Calculated properties

1. bare amorphous InGaZnO4, surface In atom (bonded to 4 O, and to Cl of the adsorbate; 1.1 Å below the adsorbate-free surface's top heavy atom) beside intact adsorbed ZnCl2, coverage 0.86 per nm²: HSE06 ΔSCF on r2SCAN+rVV10 geometries (remark: its lab check passed, but had no case like this; one small patch, and a learned potential made the glass) In 3d5/2 chemical shift referenced to the substrate's own In 3d5/2 line 0.11 eV